| Formula | Space group | System | Functional | Remark | Result |
|---|---|---|---|---|---|
| amorphous indium gallium zinc oxide with an atomic ratio of In:Ga:Zn = 5:1:3 | - | Zn atom (bonded to 4 O; 3.85 Å from the defect) at interstitial H (charge -1; as a hydroxyl; nearest metals In at 2.3 Å, Zn at 2.5 Å, In at 2.5 Å, In at 2.7 Å and Zn at 3.0 Å) | r2SCAN | not checked against measurements; a learned potential made the glass; metals trap two of the electrons, and in HSE06 such forms are almost never as stable as charge +1; includes a lasting rearrangement of the glass; without the cell's charged background, about 0.2 eV higher per unit of positive charge; with the core hole its sign may differ | initial-state chemical shift of the Zn 1s binding energy from its mean in the defect-free film 0.22 eV; ΔEB(Zn 1s, initial state) with respect to the same site in the defect-free cell 0.18 eV |
| surface step Co(CO)3(NO)(ads) → Co(CO)3(ads) + NO(ads) on Al/Co-terminated CoAl(110) with a preadsorbed CH3CH(CH2)CH3 coverage of 2.2 nm⁻² | - | A = 0.91 nm² | rev-vdW-DF2 | this method missed its lab check on clean surfaces' barriers; an adsorbed state may be short-lived; it may split as it lands; the layer rearranges into a higher form than its reference, and a lower one may exist; the barrier may be far too high, as the top wasn't joined to the reactant; no saddle, as the path falls straight to the products | activation energy along the proposed path, from the adsorbed reactant 0.43 eV |
| InP (indium(III) phosphide) | - | O–Be defect pair (O_P–Be_In), charge +2, Cs symmetry, local vibrational mode: the 5th highest of 8 found about its light atoms | r2SCAN | - | harmonic ¹⁶O → ¹⁸O isotope shift for the defect O atom -0.8 cm^-1 |
| InAl3As4 (indium aluminum arsenide) | P-43m | S at the As position (S_As), chemically ordered alloy | r2SCAN with HSE06 band edges | a charge may not be stable; a further charge may be stable; this method missed its lab check | highest thermodynamically stable charge state 1 e; lowest stable charge state -1 e |
| gas-phase protolysis SiH(N(CH3)2)(OCH3)2 + CH3OH → Si(N(CH3)2)(OCH3)3 + H2 | - | - | PW6B95-D3(BJ)//ωB97X-D3(BJ) | - | ΔrH(298 K) -110.1 kJ mol⁻¹ |
| clean GaAs(001) β2(2×4) | - | reaction AsH2C(CH3)3(g) → AsHC(CH3)3* + H* (dissociative adsorption) at the two atoms of one dimer (bare As and bare As), topmost dimer, cell area 2.55 nm² | rev-vdW-DF2//r2SCAN+rVV10 | r2SCAN+rVV10 missed its lab check on barriers; a higher saddle may lie on the way | relative energy of the transition state (zero = separated reactants) 1.44 eV; reverse reaction barrier 0.45 eV |
| β-trisilicon tetranitride | - | Ag at the Si position (Ag_Si), charge -1, spin 1, about Cs symmetry, nucleus: Si with 4 N at 1.64 to 1.75 Å, 3.0 Å from the atom with the most spin, mean of 2 alike | r2SCAN on HSE06 geometries | the isotropic part lacks core polarization | isotropic hyperfine constant a(²⁹Si) 4.04 MHz; ²⁹Si dipolar hyperfine coupling T (A∥ = a_iso + 2T) -0.31 MHz |
| substitutional gallium on an titanium site in a-TiN | - | average over sites | RPBE on r2SCAN geometries | not checked against measurements; a learned potential made the glass | energy of substitution with Ga and Ti chemical potentials taken from the bulk elements 3.23 eV |
| Si2H6* → SiH3SiH2* + H* reaction on dmap-precovered (1.9 dmap/nm²) NiSi(111) with Ni/Si termination | - | 1.54 nm² cell, dmap: 1-dimethylamino-2-propoxide | RPBE//rev-vdW-DF2 | an adsorbed state may be short-lived; the layer has a lower arrangement that the search missed; the surface itself rearranges; the reactant is unbound in this method, so this means little | activation energy (Ea) relative to the adsorbed reactant state 0.03 eV |
| HfZrO4 (hafnium zirconate) | Pc | W–Si defect pair (W_Hf–Si_Hf), polar orthorhombic phase, Hf and Zr in alternate (001) planes, charge +1, spin 1/2, about C1 symmetry, nucleus: W with 7 O at 1.87 to 2.36 Å, part of the defect and with the most spin | r2SCAN on HSE06 geometries | - | atomic spin population (Voronoi partitioning) 0.729 electrons |
| amorphous Ga-Zn mixed oxide with a molar Ga-to-Zn ratio of 2:1 | - | O atom (bonded to 2 Ga and 1 Zn; 2.66 Å from the defect) at interstitial H (charge +1; as a hydroxyl; nearest metals Zn at 2.4 Å, Ga at 2.5 Å, Ga at 2.8 Å, Ga at 2.8 Å and Ga at 2.9 Å) | r2SCAN | not checked against measurements; a learned potential made the glass; includes a lasting rearrangement of the glass; without the cell's charged background, about 0.2 eV higher per unit of positive charge; with the core hole its sign may differ | initial-state chemical shift of the O 1s binding energy from its mean in the defect-free film -0.07 eV; ΔEB(O 1s, initial state) with respect to the same site in the defect-free cell -0.07 eV |
| uncoated RuO2(110) substrate | - | ordered monolayer of the alcohol C12H26O (R-OH → RO* + H*, R = dodecyl, H* on a surface anion) | rev-vdW-DF2 | not checked against measurements; r2SCAN+rVV10's magnetism here may be an artefact; a small difference, which magnifies errors; at one density or more, without spin, though the layer may be magnetic | ΔE per added molecule (2.55 → 3.40 molecules/nm², ΔE < 0 favorable) -2.0 eV |
| Cu at the Rh(111)/TiN(001) coincidence interface | - | area per solute 1.00 nm², supercell with 16:11 surface cells, rotation angle 4.3°, in-plane strains in TiN of 2.4% and -0.8% | PBEsol | the same calculation in r2SCAN missed its lab check; an idealized interface, with no sites tried inside the TiN | Rice-Wang change in work of separation per solute atom, solute on the TiN fracture surface (negative if embrittling) 2.13 eV |
| alpha-quartz silicon dioxide | - | H–P defect pair (H_i–P_Si), total magnetization (μB): 1 for q = +1, 0 for q = 0, metastable minimum for q = 0 | DD-r2SCAN | it has rearranged away from the named sites; one charge is never the lowest (negative U) | mass-weighted atomic displacement between the relaxed +1 and 0 charge states 3.13 amu^½ Å; largest single-atom relaxation between charge states +1 and 0 0.71 Å |
| SiH(CH3)3* → Si(CH3)3* + H* on Ru(0001) precovered with 5.9 Cl/nm² | - | A = 1.02 nm² | rev-vdW-DF2 | - | TS Si···H distance (bond cleavage) 1.75 Å; magnitude of the TS imaginary frequency with the slab atoms held fixed 70 cm^-1; transition-state net Bader charge of the adsorbate 0.12 e; ZPE correction to the forward barrier -0.03 eV |
| H-terminated Ge(111) (one H per surface Ge atom) | - | etch step (*Ge)GeH(OH)2 + HF(g) → *GeH + GeHF(OH)2(g) (HF breaking the last Ge-Ge back bond), in-plane cell area of 1.25 nm² | HSE06-D3(BJ)//r2SCAN+rVV10 | its k-points omit Γ, so the gap may be too wide | position of the slab's lowest empty electronic level after the step and loss of any gaseous product (vacuum level set to zero) -3.05 eV |
| reaction Ti(N(CH3)2)3(Cp)* → Ti(N(CH3)2)3* + (Cp)* on Si-terminated C54-TiSi2(111) precovered with 3.3 N(CH3)2 per nm² | - | A = 1.82 nm² | harmonic transition-state theory on rev-vdW-DF2 | this method missed its lab check on clean surfaces' barriers; may be too fast, as any rise to the separated fragments isn't counted | log10 of the forward rate coefficient in s⁻¹ at 200 °C -13.8; log10 of the forward rate coefficient in s⁻¹ at 300 °C -9.4; log10 of the forward rate coefficient in s⁻¹ at 400 °C -6.3; log10(reaction probability per collision from the gas) at 300 °C, site blocking by the layer ignored -22.2 |
| layered hexagonal (held flat) AlN with Mg on 25% of the cation sites and Zr on 25% of the cation sites, with the dopants filling whole columns along c | - | stress-free, Al24Mg12Zr12N48 cell | PBEsol | not checked against measurements | a 3.466 Å; c-axis lattice constant 4.423 Å |
| hydroxylated anatase TiO2 (001) facet with 4.7 singly coordinated OH groups per nm² | - | C atom (bonded to 2 H, O and C) of intact adsorbed EtOH, adsorbed at a surface density of 0.78 × 10¹⁴ per cm² | HSE06 ΔSCF on r2SCAN+rVV10 geometries | not checked against measurements; the real surface's full reconstruction is left out | core-level C 1s binding-energy shift relative to C bonded to 2 H, O and C in gaseous EtOH 0.03 eV |
| isolated Pd adatom at a close-packed step of the Pd(100) surface | - | - | PBEsol | - | d(Pd)_min at the bottom of the step 2.59 Å; Bader partial charge at the base of the step 0.00 e; absolute Hirshfeld spin magnetic moment at the base of the step 0.00 μB |
| InGaZnO4 (indium gallium zinc oxide) | P2/m | vacancy–Si defect pair (V_In–Si_Ga), ordered cation arrangement, at the In site with 6 O nearest neighbours, mean distance 2.19 Å, net magnetization 1 μB in charge state -1 and 0 μB in charge state -2 | HISS | such barriers missed their lab check, and real ones can be far lower | ΔEb for electron capture, q = -1 (classical, from potential energy curves along the configuration coordinate) 0.12 eV; electron capture barrier from Marcus theory (initial charge state -1) 0.14 eV; Marcus-theory energy barrier to hole capture, initial charge -2 0.04 eV |
| Ta2C (ditantalum carbide) | P-3m1 | Cd at the C position (Cd_C) | optB86b-vdW on r2SCAN geometries | not checked against measurements | dissolution energy of Cd with bulk Cd and diamond as reference states 9.26 eV |
| HfO2 | Pca21 | interstitial H next to interstitial O, charge -3, C1 symmetry, local vibrational mode: the 2nd highest of 4 | r2SCAN | - | mode kinetic energy fraction on the defect H 0.97 |
| α-AlF3(01-12) carrying one AlF3 adspecies | - | ligand transfer F* + Al(CH3)3 → CH3* + AlF(CH3)2, which hands CH3 to the added Al atom (originally bonded to 5 F; already with 2 CH3 in place of as many F), cell area 1.92 nm² | r2SCAN+rVV10 | this method missed its lab check on barriers; a lower path may exist; other bonds change too; the saddle may be that of another motion | Ea from the adsorbed state 1.91 eV; apparent activation barrier relative to the separated reactants -0.09 eV; activation energy of the reverse reaction, measured from the adsorbed products 1.05 eV |
| TS3 of HF2⁻ attack on the Si-Si bond of the silicon cluster model SiF3-SiH(SiH3)2 in aqueous solution | - | 3 further explicit waters, etchant at 1 mol/L, associative path; at this point: Si-Si breaks and 2 H transfers | B3LYP-D4/C-PCM | - | Si–Si_LG distance (LG: leaving group) 3.347 Å; imag. freq. (abs. value) 39 cm^-1 |
| Si–Ge bond cleavage in SiH(OH)2-GeH3 (a cluster model of SiGe) by HF together with H3O⁺ in aqueous solution | - | 3 more waters included explicitly, 1 mol dm⁻³ etchant with its components already associated, proceeds associatively | ωB97M-V/SMD//B3LYP-D4 | this method missed its lab check; the change with temperature is unreliable; ωB97M-V's barriers for Ge and SiGe are far above those from measured etch rates | effective activation Gibbs energy at 80 °C (maximum rise above the lowest preceding minimum, reactants included) 84.2 kJ mol⁻¹; log10(k_Eyring/s⁻¹) per bond at 80 °C with 1 mol/L pre-associated etchant 0.4 |
| SiHCl3 on the clean wurtzite ZnO(10-10) surface | - | molecular adsorbate, areal density 0.75 nm⁻² | ωB97M-V//r2SCAN+rVV10 | not checked against measurements; at best metastable, as a reacted form is lower in r2SCAN+rVV10 | adsorption energy, negative when adsorption is favourable -2.06 eV |
| silicon-doped GaAlAs2 (P-4m2) containing 6.8×10²⁰ cm⁻³ of substitutional Si_As (3.12% of that sublattice) | - | chemically ordered alloy, periodic neutral impurities, r2SCAN lattice of the undoped host, spin-orbit coupling neglected | TASK on r2SCAN geometries | the same calculation in HSE06 missed its lab check | optical (conductivity) effective mass of holes in the c direction (undoped host, RBA, same carrier density) 0.475 m_e; conductivity effective mass perpendicular to c for the undoped host with rigid bands at the same hole concentration 0.480 m_e |
| solid Pb(C14H24P)2 (C14H24P has SMILES Cc1c(C(C)(C)C)[p-]c(C(C)(C)C)c1C) | - | molecular solid, space group: P21/c, formula units per primitive cell: 4 | r2SCAN+rVV10//rev-vdW-DF2 | the same calculation in rev-vdW-DF2 missed its lab check on differences between like compounds | static-lattice sublimation energy 158.4 kJ mol⁻¹; latent heat of sublimation at 298 K, estimated by subtracting 2RT from the static energy 153.5 kJ mol⁻¹ |
| Al(CH3)2 adsorbate on the IrAl(110) slab with mixed Al–Ir termination and a pre-existing adlayer of 2.9 CH2CHCH2 units per nm² | - | A = 1.02 nm² | optB88-vdW//rev-vdW-DF2 | the same calculation in rev-vdW-DF2 missed its lab check on clean surfaces | formation energy relative to Al(s), CH4(g) and H2(g) -0.64 eV; change in adsorption energy relative to the clean surface (positive = weaker binding) -0.11 eV |
| twofold-coordinated O with a dangling bond (bonded to two Hf) near the a-HfO2/monolayer-MoS2 interface | - | 1.5 Å into the amorphous HfO2 from interface 2, total charge 0, reaction: O-H + H′2 → O-H′ + HH′ | r2SCAN+rVV10 + harmonic transition-state theory | one path at one site in one model; may include a change elsewhere in the stack; only H's modes are counted; no tunnelling; not checked against measurements | deuterium kinetic isotope effect (kH/kD) on the forward rate constant at 125 °C 3.1; deuterium kinetic isotope effect (kH/kD) on the forward rate constant at 400 °C 2.4; reverse-rate isotope ratio, H over D, at T = 125 °C 3.3; reverse-rate isotope ratio, H over D, at T = 400 °C 2.4 |
| gaseous InMe(NEt2) | - | name: (diethylamido)(methyl)indium | binary-encounter-Bethe (BEB) theory on G0W0 levels//ωB97X-D3(BJ) | this method missed its lab check | peak value of the total electron ionisation cross-section Q_ion 23.0 Å² |